{"compound": "one Ti atom on free-standing monolayer 1H-MoS2 with one S vacancy in the upper face, at 4% biaxial tension", "system": "at the transition state for passing through", "method": "r2SCAN+rVV10", "structural deformation energy of the sheet [eV]": 4.80}
{"compound": "a-InZnO (In:Zn = 5:1)", "system": "O atom (bonded to 4 In; 3.04 Å from the defect) at an O vacancy (charge 0; the missing O was bonded to 3 In; nearest metals In at 1.8 Å, In at 1.9 Å, In at 2.4 Å, Zn at 3.0 Å and In at 3.8 Å)", "method": "HSE06 on r2SCAN geometries", "remark": "such values missed their lab check; a learned potential made the glass", "¹⁷O QCC (C_Q) [MHz]": -2.33}
{"compound": "AlN", "system": "silicon–germanium complex (Si_Al–Ge_Al), charge +1, spin 1/2, about Cs symmetry, nucleus: Al with 4 N at 1.88 to 1.90 Å, 6.21 Å from the atom with the most spin, mean of 2 alike", "method": "HSE", "remark": "this charge is never the stable one", "quadrupole coupling constant CQ(²⁷Al) [MHz]": 1.87, "EFG asymmetry parameter η": 0.14, "spin-up minus spin-down electron count in the atom's Voronoi cell [electrons]": 0.002, "s-orbital spin population in the atom's PAW sphere [electrons]": 0.001}
{"compound": "ZrC", "space_group": "Fm-3m", "system": "Co dissolved, element-rich limits at μi = μi(pure element) or where a vacancy formation energy reaches zero, other compounds neglected", "method": "r²SCAN", "remark": "this method missed its lab check; this route is in doubt", "activation energy for Zr-vacancy-mediated diffusion at equilibrium under Zr-rich conditions, referenced to the most stable site [eV]": 10.88, "C-rich equilibrium activation enthalpy of diffusion via V_Zr, with its most stable site as the zero of energy [eV]": 8.11}